[vdW-DF2] GeMoZr (0 0 1) in Pnma, 16.6-Å-thick slab: work function = 3.90 eV
[r²SCAN+SOC] Ir8Nb (1 1 0) in I4/mmm, 5.8-Å-thick slab: work function = 5.16 eV
[LDA] CaCu2Ge (10-10) in P63/mmc, 7.1-Å-thick slab: work function = 3.71 eV
[r²SCAN] Ag4InSc5 (1 1 0) in P4/mmm, 7.2-Å-thick slab: work function = 3.66 eV
[HSEsol+SOC] AuInSn (1 1 0) in F-43m, 4.7-Å-thick slab: work function = 4.38 eV
[HLE17] CsMo3Te3, (10-10)-oriented film, thickness ≈ 9 Å: work function = 3.92 eV
[PBEsol] Nb5Al3, (101) film, about 11 Å thick, with Ta for the outermost Nb: work function = 4.41 eV
[r²SCAN+rVV10] FeN2Sr (1 1 0) in P21/c, 8.8-Å-thick slab: work function = 1.98 eV
[r²SCAN] TaSn2Se6, neutral Se vacancy (next to 3 Sn) in a sheet, 27-atom cell: work function = 5.32 eV
[vdW-DF2] AgCa5 (1 0 0) in C2/m, 12.1-Å-thick slab: work function = 1.76 eV
[HSE06] CuNi5 (11-20) in P-6m2, 3.7-Å-thick slab (remark: doubtful: the cells may be in different spin or electronic states, so their differences needn't come from the stated change): work function = 4.33 eV
[PBEsol] La2P3Pd4 (1 0 0) in I-4m2, 4.2-Å-thick slab: work function = 3.97 eV
[HSE06] CoGeHf (1 0 0) in Pnma, 6.4-Å-thick slab: work function = 4.65 eV
[r²SCAN] Au3Cu2Ge in P4/mmm, (110) surface, 6.6 Å film (remark: doubtful): work function = 4.92 eV
[r²SCAN] Zr4Sn2CN in P-3m1, (11-20) surface, 8.3 Å film: work function = 3.44 eV
[HSE06] PdNi2Al3 in P4/mmm, (101) surface, 8.3 Å film: work function = 4.47 eV
[MS-B86bl] Ta4WSe10 in Cm, sheet, 2 layers: work function = 5.25 eV
[HSE06] La3FeAl3Si2 in P-62m, (10-10) surface, 18.3 Å film: work function = 2.96 eV
[optB88-vdW] AgIrScZr (1 1 0) in F-43m, 4.7-Å-thick slab: work function = 3.90 eV
[PBEsol] CaCo4LaP4 (1 0 1) in P4/mmm, 3.5-Å-thick slab: work function = 4.69 eV
[PBEsol] CuPd2Sc, (100)-oriented film, ~10 Å thick ({110} of the parent tetragonal lattice), outermost Cu replaced by Mn: work function = 4.08 eV
[r²SCAN] AuInPd2Sn2 (10-10) in P-3m1, 15.9-Å-thick slab (remark: doubtful: the cells may differ in a second way, such as a distortion that only some of them made, so their differences needn't come from the stated change): work function = 4.67 eV
[PBEsol] Co2Ga2Sr (1 0 0) in P4/nmm, 6.2-Å-thick slab: work function = 3.57 eV
[r²SCAN+rVV10] CoRh (1 1 0) in I41/amd, 6.4-Å-thick slab: work function = 4.68 eV
[r²SCAN] GeNi2Y, (10-10)-oriented film, thickness: approx. 10 Å, indexing: ordered cell: work function = 3.34 eV
[r²SCAN] AgIn2Sc3 (1 1 0) in P4/mmm, 9.5-Å-thick slab: work function = 3.86 eV
[optB86b-vdW] Au3Pd (10-10) in P63/mmc, 9.8-Å-thick slab: work function = 5.48 eV
[r²SCAN+SOC] Au8Ge (1 1 0) in I4/mmm, 6.2-Å-thick slab: work function = 5.18 eV
[PBEsol] AgCuSn in I4/mmm, (100) surface, 6.2 Å film: work function = 4.43 eV
[N12] Ga2Ni2Sr (1 0 1) in I4/mmm, 11.5-Å-thick slab: work function = 3.71 eV
[PBEsol] Al2Si2Yb (11-20) in P-3m1, 12.4-Å-thick slab: work function = 3.91 eV
[HSE06] CoPdPt2 (11-20) in R-3m, 8.1-Å-thick slab: work function = 4.76 eV